{"compound": "elementary step H2O* → OH* + H* on the O-precovered (7.6 per nm²) Si-terminated PtSi(011) surface, axes b < a < c", "system": "1.58 nm² cell", "method": "rev-vdW-DF2", "remark": "the layer has a lower arrangement that the search missed; the surface itself rearranges; counts from the reactant's rearranged layer; may include a further rebuilding of the surface", "length of the breaking O-H bond in the transition state [Å]": 1.32, "abs(ν_imag) at the TS, rigid slab [cm⁻¹]": 991, "transition-state net Bader charge of the adsorbate [e]": -0.32, "ZPE difference between transition state and initial state [eV]": -0.16}